Formula & Case & Theory & Remark & Adatom binding energy E_b, free-atom reference (positive = bound) [eV] \\
\hline
isolated Ag adatom on the bare RuAl(110) surface & non-reacted adsorption configuration & DFT-PBEsol & the same calculation in r2SCAN+rVV10 missed its lab check & 2.79 \\